At the r2SCAN+rVV10 level, a cluster of 6 Ni atoms on a MoS2 monolayer (most stable isomer lying flat on the surface) shows a shortest Ni-Ni distance in the cluster of 2.99 Å, a nearest-neighbor distance to a surface S atom of 2.07 Å, a Bader charge transfer from the cluster to the support (positive when the cluster loses electrons) of 2.03 e, a Hirshfeld-partitioned net spin moment on the supported cluster of 0.0 Bohr magnetons and an energy to detach the cluster from the support with its shape held frozen (positive if bound) of 13.57 eV.
According to PBEsol, a 5-atom Ni cluster on the bare (001) surface of tetragonal, β-Mo2N-type W2N (energetically best mounded or standing shape) (remark: the surface is metastable, as it has a lower form) has a shortest Ni-Ni distance in the cluster of 2.23 Å, a nearest-neighbor distance to a surface N atom of 1.84 Å, a Bader charge transfer from the cluster to the support (positive when the cluster loses electrons) of -0.66 e, a Hirshfeld-partitioned net spin moment on the supported cluster of 1.1 Bohr magnetons and an energy to detach the cluster from the support with its shape held frozen (positive if bound) of 12.66 eV.
At the r2SCAN+rVV10 level, Ni_4/AlN(10-10) (clean surface) (energetically best mounded or standing shape) shows a shortest Ni-Ni distance in the cluster of 2.27 Å, a nearest-neighbor distance to a surface N atom of 1.90 Å, a Bader charge transfer from the cluster to the support (positive when the cluster loses electrons) of -0.44 e, a Hirshfeld-partitioned net spin moment on the supported cluster of 0.0 Bohr magnetons and an energy to detach the cluster from the support with its shape held frozen (positive if bound) of 7.74 eV.
According to r2SCAN+rVV10, Ni 6-atom cluster supported on TiN(111) with a complete O layer occupying the next layer of N sites (energetically best mounded or standing shape) (remark: an idealized termination) has a shortest Ni-Ni distance in the cluster of 2.22 Å, a nearest-neighbor distance to a surface O atom of 1.88 Å, a Bader charge transfer from the cluster to the support (positive when the cluster loses electrons) of 1.62 e, a Hirshfeld-partitioned net spin moment on the supported cluster of 5.7 Bohr magnetons and an energy to detach the cluster from the support with its shape held frozen (positive if bound) of 5.75 eV.
At the RPBE level, Co(0001)-supported Ni6 cluster (energetically best mounded or standing shape) shows a shortest Ni-Ni distance in the cluster of 2.30 Å, a nearest-neighbor distance to a surface Co atom of 2.34 Å, a Bader charge transfer from the cluster to the support (positive when the cluster loses electrons) of -0.20 e, a Hirshfeld-partitioned net spin moment on the supported cluster of 5.0 Bohr magnetons and an energy to detach the cluster from the support with its shape held frozen (positive if bound) of 9.07 eV.
At the PBEsol level, a 3-atom Ni cluster on θ-TaN(0001), with a full layer of NH in the places of the next N (lowest flat-lying form) (remark: an idealized termination) shows a shortest Ni-Ni distance in the cluster of 2.24 Å, a nearest-neighbor distance to a surface N atom of 1.87 Å, a Bader charge transfer from the cluster to the support (positive when the cluster loses electrons) of 0.94 e, a Hirshfeld-partitioned net spin moment on the supported cluster of 2.2 Bohr magnetons and an energy to detach the cluster from the support with its shape held frozen (positive if bound) of 3.51 eV.
According to r2SCAN+rVV10, a cluster of 4 nickel atoms on the ruthenium (0001) surface with a quarter monolayer of oxygen ordered (2×2) in hcp hollow sites (energetically best mounded or standing shape) (remark: the slab's magnetism may be an artefact) has a shortest Ni-Ni distance in the cluster of 2.27 Å, a nearest-neighbor distance to a surface O atom of 1.89 Å, a Bader charge transfer from the cluster to the support (positive when the cluster loses electrons) of 0.84 e, a Hirshfeld-partitioned net spin moment on the supported cluster of 2.9 Bohr magnetons and an energy to detach the cluster from the support with its shape held frozen (positive if bound) of 7.92 eV.
According to r2SCAN+rVV10, a 4-atom Ni cluster on Cu(111) (lowest heaped or upright form) has a shortest Ni-Ni distance in the cluster of 2.27 Å, a nearest-neighbor distance to a surface Cu atom of 2.40 Å, a Bader charge transfer from the cluster to the support (positive when the cluster loses electrons) of 0.18 e, a Hirshfeld-partitioned net spin moment on the supported cluster of 3.7 Bohr magnetons and an energy to detach the cluster from the support with its shape held frozen (positive if bound) of 7.01 eV.
According to r2SCAN+rVV10, graphene with an adsorbed Ni_5 cluster (energetically best mounded or standing shape) has a shortest Ni-Ni distance in the cluster of 2.20 Å, a nearest-neighbor distance to a surface C atom of 2.03 Å, a Bader charge transfer from the cluster to the support (positive when the cluster loses electrons) of 0.89 e, a Hirshfeld-partitioned net spin moment on the supported cluster of 2.4 Bohr magnetons and an energy to detach the cluster from the support with its shape held frozen (positive if bound) of 1.76 eV.